Computed values

| Formula | Symmetry | System | Functional | Remark | Result |
|---|---|---|---|---|---|
| (001) orthorhombic Cs2PdAu2 surface | Immm | - | RPBE | relaxed again to a c axis 9% longer than its try's | RPBE-calculated hydrogen adsorption energy ΔE_H* -0.03 eV |
| ZnInF3 | Pm-3m | - | G0W0 from r2SCAN (with r2SCAN's spin-orbit coupling added) | - | theoretical spin-orbit-corrected G0W0 minimum direct gap 5.22 eV; theoretical difference between the direct and fundamental band gaps (G0W0+SOC) 0.29 eV |
| ZnSiN2 | I-42d | - | r2SCAN+rVV10 | - | shear modulus 128 GPa; tensile modulus 323 GPa |
| monoclinic TiV9O10 | C2/c | - | r2SCAN+U | - | shear modulus 89 GPa; tensile modulus 229 GPa |
| Ti3CN | P3112 | - | DFT-r2SCAN | - | mass per unit volume 4.83 g/cm³; energy above the convex hull of competing phases -6 meV atom⁻¹; cohesion energy 6.61 eV atom⁻¹; N(E_F) 0.36 per eV per atom |
| MgNb12InSi4C6 | P-6 | - | DFT-r2SCAN | - | mass per unit volume 6.87 g/cm³; cohesion energy 6.61 eV atom⁻¹; N(E_F) 0.334 per eV per atom |
| (110) monoclinic Cu2Ti6O13 surface | C2/m | on: cation | DFT-r2SCAN | - | H2O adsorption energy at a metal or metalloid cation site -0.94 eV; NH3 adsorption energy at a metal or metalloid cation site -1.17 eV; E_ads(H2O) − E_ads(NH3) on a metal or metalloid ion 0.22 eV |
| rhombohedral Ca2AlSbO6 | R-3 | - | DFT-HSE06 | - | theoretical direct gap E_g^dir 5.23 eV; theoretical band gap with SOC 5.08 eV |
| (10-12) hexagonal PbHf3N2 surface | P63/mmc | - | DFT-r2SCAN | - | γ_surf 1.4 J m-2 |
| scheelite hafnium germanate | - | H_i center | r2SCAN, against HSE06's band edges | - | donor depth below E_c 1.87 eV; energy of the defect's acceptor level (E_VBM = 0) 4.34 eV; deepest defect transition level, from the nearer of the VBM and CBM 1.87 eV; ΔE_form(H_i, q = +1, E_F = E_VBM) for a H2 gas reservoir -1.64 eV |
| (001) orthorhombic Ca2PdAu surface | Amm2 | sites: 2 | RPA, on RPBE's structures | - | H adsorption energy (RPA) -0.29 eV; E_ads^RPA(CO) -0.53 eV; RPA adsorption energy of H relative to that of CO 0.25 eV |
| cubic BaSrMgWO6 | F-43m | - | DFT-r2SCAN | - | shear modulus 88 GPa; tensile modulus 219 GPa |